RuTa2Si2 (space group #12), germanium substituting for silicon, 1-in-12 replacement by HSE (remark: doubtful: it includes the strain energy of another functional's geometry) => substitution energy 0.92 eV
AgSe3I (space group #53), bromine substituting for selenium (3-fold site), 1-in-24 replacement by r²SCAN => substitution energy 0.66 eV
alpha′-InAg3 (space group #221), lutetium substituting for silver, 1-in-24 replacement by BLYP (remark: doubtful: it includes the strain energy of another functional's geometry) => substitution energy -1.11 eV
TiTa2C3 (space group #164), silicon substituting for carbon (site 4 of 4), 1-in-24 replacement by HSE => substitution energy 4.20 eV
Hf2Nb2In (space group I4/mmm), Al substituting for In, 1 in 5 by r2SCAN+rVV10+SOC (remark: doubtful: it includes the strain energy of another functional's geometry) => substitution energy -0.02 eV
chalcopyrite zinc tin phosphide, rhenium substituting for zinc, 1-in-8 replacement by GGA-PBEsol => substitution energy 1.99 eV
Cd4Mg3S6Se (space group #8), chlorine substituting for sulfur (site 2 of 6), 1-in-12 replacement by r²SCAN => substitution energy 1.18 eV
In2ZnMg6 (space group #189), copper substituting for magnesium (12-fold site), 1-in-18 replacement by r2SCAN+SOC (remark: doubtful: it includes the strain energy of another functional's geometry) => substitution energy 0.50 eV
ZnCo4Ti3 (space group #166), hafnium substituting for titanium (14-fold site), 1-in-12 replacement by GGA-PBEsol => substitution energy 0.24 eV
Sn4Ni3IrSr2 (space group #115), cobalt substituting for nickel (4-fold site), 1-in-12 replacement by r2SCAN+rVV10 => substitution energy 0.62 eV
Al7Rh2Ru5 (space group #10), cobalt substituting for rhodium, 1-in-4 replacement by MACE-MPA-0 (machine-learned potential) => substitution energy 1.18 eV
cubic perovskite strontium metasilicate, zirconium substituting for strontium, 1-in-8 replacement by HSE (remark: doubtful: it includes the strain energy of another functional's geometry) => substitution energy 4.32 eV